According to HSE06 on r2SCAN geometries, a Ga atom (bonded to 4 O; 3.74 Å from the defect) (the higher in coupling of 2 such) at an O vacancy (charge 0; the missing O was bonded to 3 Ga; nearest metals Ga at 1.4 Å, Ga at 1.7 Å, Ga at 2.1 Å, Ga at 3.5 Å and Ga at 3.5 Å) in In-Ga-Zn oxide (amorphous, 1:3:2 metal atomic ratio) (remark: such values missed their lab check; a learned potential made the glass) has a gallium-71 quadrupolar coupling C_Q of 15.7 MHz. At the r2SCAN with semicore states level, a Ga atom (bonded to 4 O at 1.79 to 1.92 Å) in a-InGaZnO4 at a low density of 5.53 g/cm³ (no defects, quench #6) (remark: such values missed their lab check; a learned potential made the glass) shows a gallium-71 quadrupolar coupling C_Q of -25.6 MHz. At the r²SCAN level, a Ga atom (bonded to 5 O; 2.94 Å from the defect) at interstitial H (charge -1; as H on metal; nearest metals Ga at 1.5 Å, Ga at 2.9 Å, Ga at 2.9 Å, Ga at 3.0 Å and Ga at 3.3 Å) in amorphous Ga2O3 (remark: such values missed their lab check; a learned potential made the glass; usually not the lowest form at this charge; the sign means little, as η is near 1) shows a gallium-71 quadrupolar coupling C_Q of -12.4 MHz and an electric-field-gradient (EFG) asymmetry η of 0.99.